Calculated properties

rhombohedral BaMgO₂ (barium magnesium oxide) (space group R3̄m, No. 166); r2SCAN meta-GGA; electronic permittivity by r2SCAN 4.00
monoclinic As3 Ge2 Mg2 P1 (space group C2, No. 5); r2SCAN meta-GGA; electronic permittivity by r2SCAN 9.51
Zn2PN3 (space group Cmc21); r2SCAN meta-GGA; electronic permittivity by r2SCAN 5.02
Sr2CaMoO6 (space group P21/c); r2SCAN meta-GGA; electronic permittivity by r2SCAN 4.29